Crystal  System  Method  Remark  Shift in bulk-based ionization potential from the bare-slab value (averaged over both surfaces) [eV]
slab model of the orthorhombic Pca21 Hf₀.₅Zr₀.₅O₂ (011) surface (free-standing, 6 cation layers)  polar axis c, Hf and Zr in alternate planes, with 3 H2O taken up on each face and 1 × (H⁺ taken off on the positive face and H⁺ added on the negative face) per 37 Å² cell  one-shot HSE06 on r2SCAN+rVV10 orbitals and geometries  not checked against measurements; some molecules are loosely bound and turn easily; sensitive to the arrangement of H  -0.30